With r²SCAN, we obtain for a Zn atom (bonded to 4 O; 3.55 Å from the defect) at an O vacancy (charge +2; the missing O was bonded to 1 Ga and 2 Zn; nearest metals Ga at 1.8 Å, Zn at 2.1 Å, Zn at 2.5 Å, Zn at 3.2 Å and Zn at 3.6 Å) in amorphous oxide of Ga and Zn in the atomic ratio 1:5 (remark: not checked against measurements; a learned potential made the glass; without the cell's charged background, about 0.2 eV higher per unit of positive charge; with the core hole its sign may differ) an initial-state Zn 1s binding energy relative to the average for zinc in the defect-free film of 0.44 eV and a Zn 1s binding energy shift in the initial-state approximation, relative to the same atom without the defect of 0.11 eV.
With r²SCAN, we obtain for a Zn atom (bonded to 4 O; 2.39 Å from the defect) at interstitial H (charge -1; as a hydroxyl; nearest metals Zn at 2.4 Å, Ga at 2.6 Å, Zn at 2.6 Å, Ga at 2.7 Å and Zn at 2.8 Å) in amorphous In-Ga-Zn oxide (In:Ga:Zn = 1:1:4) (remark: not checked against measurements; a learned potential made the glass; the structure isn't a minimum in HSE06; it may ionize in a larger cell; metals trap two of the electrons, and in HSE06 such forms are almost never as stable as charge +1; includes a lasting rearrangement of the glass; without the cell's charged background, about 0.2 eV higher per unit of positive charge; with the core hole its sign may differ) an initial-state Zn 1s binding energy relative to the average for zinc in the defect-free film of -0.04 eV and a Zn 1s binding energy shift in the initial-state approximation, relative to the same atom without the defect of 0.00 eV.